| Crystal | Space group | System | Method | Result |
|---|---|---|---|---|
| Hf2TiSi6 | C222 | - | rMS-RPBEl | density of electronic states g(E) within roughly 0.2 eV on either side of the Fermi level 0.381 states/eV per atom |
| Pt2Mo-type VNi2 | - | -1.6% equibiaxial strain in (010) | r2SCAN meta-GGA | density of electronic states g(E) within roughly 0.2 eV on either side of the Fermi level 0.789 states/eV per atom; average Fermi velocity 3.828 10⁵ m/s; energy difference ΔE with respect to the unstrained lattice 3.884 meV per atom; direction-averaged in-plane stress σip (positive for tension) -3.650 GPa |
| TlPd5As | P4/mmm | - | optB86b-vdW | density of electronic states g(E) within roughly 0.2 eV on either side of the Fermi level 0.162 states/eV per atom |
| Cr2MoVN4 | P3m1 | +1.6% equibiaxial strain in (0001) | HSE06 hybrid DFT | density of electronic states g(E) within roughly 0.2 eV on either side of the Fermi level 0.346 states/eV per atom; energy difference ΔE with respect to the unstrained lattice 10.62 meV per atom; direction-averaged in-plane stress σip (positive for tension) 11.93 GPa |